DFT results

hafnon (hafnium silicate), lanthanum–boron defect pair (La$_{\mathrm{Hf}}$–B$_{\mathrm{Si}}$), charge 0 / r2SCAN (remark: such values missed their lab check, which had only other elements) / initial-state Hf 4f binding-energy shift from the perfect crystal (one atom 3.9 Å from the defect's centre) -0.24 eV / initial-state Hf 4f binding-energy shift from the perfect crystal (one atom 5.1 Å from the defect's centre) 0.44 eV
monoclinic hafnia, nitrogen–titanium defect pair (N$_{\mathrm{i}}$–Ti$_{\mathrm{Hf}}$), charge -1, on the O site with 3 Hf at 2.04 to 2.14 Å / r2SCAN (remark: such values missed their lab check, which had only other elements) / initial-state Hf 4f binding-energy shift from the perfect crystal (one atom 2.5 Å from the defect's centre) -0.34 eV / initial-state Hf 4f binding-energy shift from the perfect crystal (one atom 3.0 Å from the defect's centre) -0.23 eV / initial-state Hf 4f binding-energy shift from the perfect crystal (one atom 3.6 Å from the defect's centre) -0.03 eV / initial-state Hf 4f binding-energy shift from the perfect crystal (one atom 3.7 Å from the defect's centre) -0.30 eV / initial-state Hf 4f binding-energy shift from the perfect crystal (one atom 4.7 Å from the defect's centre) -0.29 eV